Simulation summary

formula	space group	functional	result
BiCa3BrCl2	P4/mmm	GAM	elastic stiffness coefficient c13 11.38 GPa; elastic stiffness coefficient c33 64.04 GPa; elastic stiffness coefficient c44 14.22 GPa; ν_VRH 0.236; longitudinal acoustic velocity (polycrystalline average) 3.889 km s⁻¹; S-wave velocity of the polycrystalline material 2.287 km s⁻¹
PtTiS3Se	P3m1	optPBE-vdW	elastic stiffness coefficient c13 18.39 GPa; elastic stiffness coefficient c33 40.40 GPa; elastic stiffness coefficient c44 2.33 GPa; largest local spin magnetic moment μ_spin 0.216 Bohr magnetons; ν_VRH 0.375